Computed values

Crystal  Theory  Remark  Equilibrium charge state at midgap [e]  Maximum stable defect charge q_max [e]  q_min (stable charge states) [e]
Ti substituting for W in an isolated 2H-WS2 monolayer biaxially stretched by 2%  dielectric-dependent range-separated hybrid r2SCAN  a charge is only barely stable  -1  1  -2